We ran r2SCAN+SOC on GaMn₅Se₈ in F4̄3m and found that its spin magnetization is 0.45 T.